Simulation summary

OFR2 gives a Li atom occupying a Sn lattice site in IrSn2 [Fm-3m] (1 out of 16) a DOS within ~0.4 eV of EF of 0.498 states/eV per atom.